We ran DFT (r2SCAN) on a Zn atom (bonded to 3 O; 1.44 Å from the defect) at an O vacancy holding one H (charge -1; as H on metal; the missing O was bonded to 1 Ga and 3 Zn; nearest metals Zn at 1.4 Å, Zn at 1.4 Å, Zn at 1.6 Å, Zn at 3.4 Å and Zn at 3.4 Å) in amorphous oxide with a metal composition of In:Ga:Zn = 1:3:6 (remark: such values missed their lab check; a learned potential made the glass; metals trap two of the electrons, and in HSE06 such forms are almost never as stable as charge +1) and found that its ⁶⁷Zn C_Q is 21.4 MHz and its electric-field-gradient (EFG) asymmetry η is 0.70.
When a Zn atom (bonded to 4 O at 1.94 to 2.05 Å) in amorphous oxide with a metal composition of In:Ga:Zn = 2:1:1 (defect-free, quenched sample 3) is calculated with HSE06 on r2SCAN geometries (remark: such values missed their lab check; a learned potential made the glass), the ⁶⁷Zn C_Q is 22.5 MHz.
When a Zn atom (bonded to 4 O; 3.51 Å from the defect) at interstitial H (charge -1; as a hydroxyl; nearest metals Ga at 2.4 Å, Zn at 2.6 Å, In at 2.8 Å, Ga at 3.1 Å and Zn at 3.3 Å) in glassy InGaZnO4 is calculated with HSE06 on r2SCAN geometries (remark: such values missed their lab check; a learned potential made the glass; metals trap two of the electrons, and in HSE06 such forms are almost never as stable as charge +1; includes a lasting rearrangement of the glass), the ⁶⁷Zn C_Q is 32.8 MHz.
We ran r2SCAN with semicore states on a Zn atom (bonded to 4 O at 1.88 to 2.07 Å) in amorphous oxide with a metal composition of In:Ga:Zn = 1:3:2 (defect-free, quenched sample 1) (remark: such values missed their lab check; a learned potential made the glass) and found that its ⁶⁷Zn C_Q is -22.3 MHz.
We ran HSE06 on r2SCAN geometries on a Zn atom (bonded to 4 O; 2.20 Å from the defect) at an O vacancy holding two H (charge +2; as one H on metal and a hydroxyl; the missing O was bonded to 2 In, 1 Ga and 1 Zn; nearest metals In at 2.1 Å, Zn at 2.2 Å, In at 2.2 Å, Ga at 2.4 Å and Ga at 3.7 Å) in amorphous oxide with a metal composition of In:Ga:Zn = 10:1:1 (remark: such values missed their lab check; a learned potential made the glass) and found that its ⁶⁷Zn C_Q is 32.4 MHz.
We ran HSE06 on r2SCAN geometries on a Zn atom (bonded to 3 O; 3.57 Å from the defect) at interstitial H (charge +1; as a hydroxyl; nearest metals Ga at 2.4 Å, Ga at 2.5 Å, Zn at 2.8 Å, Zn at 2.9 Å and Zn at 3.3 Å) in amorphous Ga-Zn oxide (Ga:Zn = 2:1) (remark: such values missed their lab check; a learned potential made the glass; includes a lasting rearrangement of the glass) and found that its ⁶⁷Zn C_Q is 59.2 MHz.
We ran HSE06 on r2SCAN geometries on a Zn atom (bonded to 4 O at 1.92 to 2.14 Å) in amorphous oxide with a metal composition of In:Ga:Zn = 4:1:1 (defect-free, quenched sample 2) (remark: such values missed their lab check; a learned potential made the glass; the sign means little, as η is near 1) and found that its ⁶⁷Zn C_Q is 34.5 MHz.
When a Zn atom (bonded to 4 O; 3.99 Å from the defect) at interstitial H (charge -1; as a hydroxyl; nearest metals Zn at 2.4 Å, Zn at 2.5 Å, In at 2.7 Å, Zn at 2.8 Å and Zn at 3.3 Å) in amorphous oxide with a metal composition of In:Ga:Zn = 1:1:2 is calculated with LAK on r2SCAN geometries (remark: such values missed their lab check; a learned potential made the glass; metals trap two of the electrons, and in HSE06 such forms are almost never as stable as charge +1; includes a lasting rearrangement of the glass), the ⁶⁷Zn C_Q is 18.6 MHz.
When a Zn atom (bonded to 4 O; 2.85 Å from the defect) at interstitial H (charge -1; as H on metal; nearest metals Zn at 1.6 Å, Zn at 1.7 Å, Zn at 2.7 Å, Zn at 2.7 Å and Zn at 2.8 Å) in amorphous indium-zinc oxide (1:5 In:Zn) is calculated with LAK on r2SCAN geometries (remark: such values missed their lab check; a learned potential made the glass; usually not the lowest form at this charge), the ⁶⁷Zn C_Q is 16.2 MHz.
When a Zn atom (bonded to 3 O and 1 H; to 4 O without the defect; 1.71 Å from the defect) at an O vacancy holding two H (charge 0; as two H on metals; the missing O was bonded to 2 Ga and 1 Zn; nearest metals Ga at 1.7 Å, Zn at 1.9 Å, Ga at 2.9 Å, Zn at 3.4 Å and Zn at 3.6 Å) in amorphous gallium-zinc oxide (1:5 Ga:Zn) is calculated with LAK on r2SCAN geometries (remark: such values missed their lab check; a learned potential made the glass; includes a lasting rearrangement of the glass), the ⁶⁷Zn C_Q is 12.2 MHz.
When a Zn atom (bonded to 4 O at 1.90 to 2.07 Å) in amorphous oxide with a metal composition of In:Ga:Zn = 1:1:4 (defect-free, quenched sample 4) is calculated with LAK on r2SCAN geometries (remark: such values missed their lab check; a learned potential made the glass), the ⁶⁷Zn C_Q is -24.8 MHz.
We ran DFT (r2SCAN) on a Zn atom (bonded to 5 O at 1.98 to 2.43 Å) in amorphous In-Zn oxide (In:Zn = 1:3) (defect-free, quenched sample 3) (remark: such values missed their lab check; a learned potential made the glass) and found that its ⁶⁷Zn C_Q is -20.1 MHz and its electric-field-gradient (EFG) asymmetry η is 0.58.